film of trigonal Co2AlSi2 (01-11) on monoclinic ScAl3N4 (010) [wurtzite (11-20)] by r2SCAN+rVV10 → closest atomic contact across the interface 1.79 Å, interface dipole 1.68 eV
TiN(001) on CaTiO3(001) (orthorhombic perovskite structure) by r2SCAN+rVV10 → vertical distance across the interface 1.85 Å
film of orthorhombic GeS (100) on hexagonal InGaO3 (0001) by r2SCAN+rVV10 → ideal work of separation 0.28 J/m², closest atomic contact across the interface 2.42 Å, interface dipole 0.50 eV
film of cubic Na2Te (110) on tetragonal Ba2ZrS4 (001) by r2SCAN+rVV10 → ideal work of separation 0.59 J/m², closest atomic contact across the interface 2.74 Å, interface dipole 0.51 eV
I-4 Ni3P(100) on P-4m2 AlInAs2(100) [zincblende (110)] by r2SCAN+rVV10 with HSE06 band edges (remark: this method failed a lab check: a barrier's change between two metals on one substrate) → Schottky barrier Φn 0.59 eV, Schottky barrier Φp 0.80 eV
cubic YSe (100) on orthorhombic Sr2Sn (001) by r2SCAN+rVV10 with HSE06 band edges (remark: this method failed a lab check: a barrier's change between two metals on one substrate) → Schottky barrier Φn 0.38 eV, Schottky barrier Φp 0.15 eV
Fm-3m GeTe(100) on P63/mmc Al5C3N(0001) by r2SCAN+rVV10 → ideal work of separation 0.56 J/m², closest atomic contact across the interface 2.18 Å, interface dipole 0.49 eV
film of cubic Ni3Si (110) on hexagonal SrP (10-10) by r2SCAN+rVV10 (remark: this method failed a lab check: work of separation) → ideal work of separation 2.82 J/m²
a-HfO2 with a largely disordered Cr3Ca metal gate by r2SCAN with HSE06 band edges (remark: a learned potential made the glass; doubtful) → Schottky barrier Φp 4.432 eV
orthorhombic BaH2 (001) on top of trigonal Pd3P2S8 (0001) by r2SCAN+rVV10 with HSE06 band edges → barrier height for holes going from BaH2 to Pd3P2S8 1.77 eV, barrier height for electrons going from Pd3P2S8 to BaH2 3.13 eV
interface between ReO3 and GaN (0001) by r2SCAN with HSE06 band edges (remark: this method failed its lab check) → Schottky barrier Φn 0.28 eV, Schottky barrier Φp 2.88 eV
hexagonal WC (11-20) on monoclinic Nb2O5 (100) by r2SCAN+rVV10 with HSE06 band edges (remark: this method failed a lab check: a barrier's change between two metals on one substrate) → Schottky barrier Φn 0.28 eV, Schottky barrier Φp 3.83 eV